Compound	Case	Method	Remark	Result
isolated Cr⁰–La⁰ atom pair	head-on approach along the lowest potential curve found, at the stated c.m. energy	scalar-relativistic PBE0	not checked against measurements	distance of closest approach (at 1 eV) 1.826 Å; distance of closest approach (at 3 eV) 1.715 Å; distance of closest approach (at 10 eV) 1.540 Å; distance of closest approach (at 30 eV) 1.330 Å; distance of closest approach (at 100 eV) 1.076 Å; distance of closest approach (at 300 eV) 0.853 Å
isolated F⁰–Ni⁰ atom pair	head-on approach along the lowest potential curve found, at the stated c.m. energy	scalar-relativistic PBE0	not checked against measurements	distance of closest approach (at 1 eV) 1.298 Å; distance of closest approach (at 3 eV) 1.251 Å; distance of closest approach (at 10 eV) 1.144 Å; distance of closest approach (at 30 eV) 0.990 Å; distance of closest approach (at 100 eV) 0.771 Å; distance of closest approach (at 300 eV) 0.572 Å
an isolated pair of neutral Xe and Re atoms	lowest electronic state found, head-on collision, by centre-of-mass energy	scalar-relativistic MP2	not checked against measurements	distance of closest approach (at 300 eV) 1.023 Å; distance of closest approach (at 1000 eV) 0.761 Å; distance of closest approach (at 3000 eV) 0.560 Å
isolated H⁰–Y⁰ atom pair	head-on approach along the lowest potential curve found, at the stated c.m. energy	scalar-relativistic LDA	not checked against measurements	distance of closest approach (at 1000 eV) 0.1792 Å; distance of closest approach (at 3000 eV) 0.0947 Å